{"compound": "alpha-quartz SiO2", "space_group": "P3221", "system": "Y on Si's site, charge 0, spin 1/2, about C1 symmetry, nucleus: Si with 4 O at 1.60 to 1.67 Å, 1.67 Å from the atom with the most spin", "method": "DD-PBE0 on HSE06 geometries", "∫(ρ↑ − ρ↓) dV over the atom's Voronoi cell [electrons]": -0.003}
{"compound": "diamond cubic Si", "space_group": "Fd3̄m", "system": "S_Si-B_Si complex, charge 0, spin 1/2, about C3v symmetry, nucleus: Si with 4 Si at 2.35 to 2.36 Å, 5.58 Å from the atom with the most spin, mean of 3 alike", "method": "DD-PBE0 on HSE06 geometries", "remark": "probably depends on the cell's size", "∫(ρ↑ − ρ↓) dV over the atom's Voronoi cell [electrons]": 0.011}
{"compound": "monoclinic HfO2", "space_group": "P21/c", "system": "interstitial Ti, charge -1, spin 1/2, about C1 symmetry, nucleus: Hf with 7 O at 2.10 to 2.28 Å and 1 Ti at 2.58 Å, 2.58 Å from the atom with the most spin", "method": "DD-PBE0 on HSE06 geometries", "∫(ρ↑ − ρ↓) dV over the atom's Voronoi cell [electrons]": 0.226}
{"compound": "4H-SiC", "space_group": "P6₃mc", "system": "Oᵢ-Vac_Si complex, 4H polytype, charge +1, spin 1/2, on the hexagonal site of Si, about Cs symmetry, nucleus: Si with 4 C at 1.87 to 1.98 Å, 3.15 Å from the atom with the most spin", "method": "hybrid DFT (HSE06)", "remark": "a lower, rearranged state exists", "∫(ρ↑ − ρ↓) dV over the atom's Voronoi cell [electrons]": 0.002}
{"compound": "β-Si3N4", "space_group": "P63/m", "system": "vacancy of Si, charge -1, spin 1/2, about C1 symmetry, nucleus: Si with 4 N at 1.69 to 1.75 Å, 1.69 Å from the atom with the most spin", "method": "r2SCAN on HSE06 geometries", "∫(ρ↑ − ρ↓) dV over the atom's Voronoi cell [electrons]": -0.004}
{"compound": "cubic GaAs", "system": "O_As, charge 0, spin 1/2, about C3v symmetry, nucleus: As with 4 Ga at 2.45 to 2.46 Å, 10.08 Å from the atom with the most spin, mean of 3 alike", "method": "r2SCAN on HSE06 geometries", "remark": "this charge is never the stable one", "∫(ρ↑ − ρ↓) dV over the atom's Voronoi cell [electrons]": 0.003}